Computed values

crystal, symmetry, case, method, remark, result
scheelite-type YVO4, -, "silicon-on-vanadium substitution (Si_V), optimal growth conditions for forming the defect", r²SCAN with HSE06 band edges, further charges may be stable, formation energy for EF in the middle of the band gap 0.66 eV
monoclinic perovskite LaVO3, -, -, r²SCAN+U, -, stiffness matrix element C44 97.4 GPa; stiffness matrix element C55 90.6 GPa; stiffness matrix element C66 85.6 GPa; stiffness matrix element C15 6.6 GPa; stiffness matrix element C25 -5.2 GPa; stiffness matrix element C35 2.7 GPa
Ir0.25Ti0.75O2, "P4_2/mnm, #136", randomly mixed alloy, r2SCAN, -, formation energy -2.69 eV per atom
LaSe2S, "Cmcm, #63", -, r²SCAN+rVV10, -, fraction of daylight transmitted by a 10-nm-thick film 56 %